crystal; symmetry; method; result
triclinic GeBr₅Cl; #1; r2SCAN+rVV10; "D_calc 3.61 g/cc; energy relative to competing phases 83 meV atom⁻¹; E_coh 2.29 eV per atom"
rhombohedral NbAgO₃; #161; DFT-r2SCAN; m_e* 1.30 m_0